Simulation summary

At the RPBE on r2SCAN geometries level, cobalt at a substitutional site (Co_Al) in Al in Fm-3m (remark: not checked against measurements) shows a heat of solution of Co from bulk cobalt of -0.64 eV.
At the PBEsol on r2SCAN geometries level, a gallium-on-carbon substitution (Ga_C) in molybdenum carbide (Mo2C) in Pbcn (rich limits from the elemental reference phases or the onset of spontaneous vacancy formation, neglecting secondary compound phases) (remark: not checked against measurements) shows a solution energy of Ga under Mo-rich conditions, relative to bulk Ga of 4.05 eV and a solution energy of Ga under C-rich conditions, relative to bulk Ga of 4.66 eV.
At the DFT-r2SCAN level, interstitial Ag in HfC in Fm-3m (remark: not checked against measurements; it pushes an atom of C off its site) shows a heat of solution of Ag from bulk silver of 8.53 eV.
According to DFT-r2SCAN, Cl trapped at a vacancy in Ag in Fm-3m (vacancy creation plus Cl insertion beside 12 Ag, HCl dissociating to supply Cl and give off H2) (remark: not checked against measurements) has a solution energy without ZPE correction of 0.95 eV and a solution energy E_sol including zero-point energy of 0.92 eV.
At the DFT-r2SCAN level, an extra Ca atom in amorphous Si2N2O (charge +2, Fermi level at mid-gap, mean over cells' lowest sites) (remark: not checked against measurements; a learned potential made the glass; the guest binds to a flaw of the glass in some cells) shows a heat of solution relative to bulk Ca of -1.57 eV and an E_sol (ref. free Ca atom) of -3.67 eV.
According to optB86b-vdW on r2SCAN geometries, a gold-on-carbon substitution (Au_C) in tungsten carbide (W2C) in P-31m (most favorable crystallographically distinct site) (remark: not checked against measurements) has a heat of solution of gold (references: bulk Au, diamond-phase carbon) of 5.82 eV.
According to PBE0-D3(BJ) on r2SCAN+rVV10 geometries, one Ne atom in non-crystalline Y2Si2O7 (lowest-energy site in one cell, centered 2.5 Å from the nearest atom of the pristine glass, shortest contact Ne–O 2.56 Å) (remark: not checked against measurements; a learned potential made the glass) has a ΔE_sol (free gas → dissolved state, negative if exothermic) of 0.20 eV.
At the r2SCAN on r2SCAN+rVV10 geometries level, one Kr atom in amorphous MgAl2O4 (at one cell's lowest site, centred 2.56 Å from the nearest atom of the undisturbed glass, closest contact Kr to O 2.85 Å) (remark: not checked against measurements; a learned potential made the glass) shows a ΔE_sol (free gas → dissolved state, negative if exothermic) of 1.35 eV.
At the RPBE on r2SCAN geometries level, a rhodium-on-carbon substitution (Rh_C) in titanium carbide (TiC) in Fm-3m (remark: not checked against measurements) shows a heat of solution of rhodium (references: bulk Rh, diamond-phase carbon) of 4.76 eV.
According to PBEsol on r2SCAN geometries, an added Na atom in a-ZrB2 (geometry-optimized from the largest cavities, site average) (remark: not checked against measurements; a learned potential made the glass) has a heat of solution relative to bulk Na of 2.25 eV.
According to DFT-r2SCAN, an added La atom in a-TaN (geometry-optimized from the largest cavities, site average) (remark: not checked against measurements; a learned potential made the glass; an estimate, as the glass settled further at some sites) has a heat of solution relative to bulk La of -0.17 eV.
At the optB86b-vdW on r2SCAN geometries level, an indium-on-nitrogen substitution (In_N) in tantalum nitride (Ta2N) in P-31m (most favorable crystallographically distinct site) (remark: not checked against measurements) shows an In impurity formation energy, referenced to bulk In and N2 of 10.45 eV.